First-principles data

Within PBE+D3(BJ), an isolated sheet of FeS (iron(II) sulfide) in P4/nmm, no. 129 (3 ML) (remark: doubtful) is found to have an electron work function of 4.82 eV.
A (10-10) thin film of TaMoN$_{2}$ (≈8-Å-thick layer) was studied in DFT-PBE, where its electron work function equals 4.36 eV.
Experiment gives MoN (phase not stated) a work function of 5.33 eV (capacitor top electrode material). NiAs-type molybdenum mononitride (10-10) (10.0 Å thick layer) was studied in DFT-PBE, where its electron work function equals 3.75 eV.
The (11-20) surface of SrAlSi in P-6m2 (4.2 Å film) was studied in DFT-PBEsol, where its electron work function equals 3.46 eV.
Within DFT-PBE, the (110) surface of L10 NiPt in P4/mmm (9.6 Å film) is found to have an electron work function of 5.28 eV.
Within DFT (LDA), Sc$_{2}$Al (11-20) in P6$_{3}$/mmc, no. 194 (4.9 Å thick layer) is found to have an electron work function of 3.51 eV.
Within DFT-PBE, Al$_{3}$Zn (1 1 1) in Pm-3m, no. 221 (7.0 Å thick layer) is found to have an electron work function of 4.06 eV.
Measurements on NbN (phase not stated) find a work function of 3.92 eV. Within DFT-PBEsol, delta′-niobium nitride (10-10) (5.1 Å thick layer) is found to have an electron work function of 3.59 eV.
Within DFT-PBE, a sheet of TaSe2 is found to have an electron work function of 5.39 eV.
Within DFT-PBE, AuGa$_{2}$ (1 1 0) in Fm-3m, no. 225 (8.8 Å thick layer) is found to have an electron work function of 4.36 eV.
Li$_{2}$CaSi (1 1 0) in P4/mmm, no. 123 (5.0 Å thick layer) was studied in PBEsol+D3(BJ), where its electron work function equals 3.03 eV.
A sheet of Ta2SSe3 in Pm (1 layer) was studied in DFT (LDA) (remark: doubtful), where its electron work function equals 5.79 eV.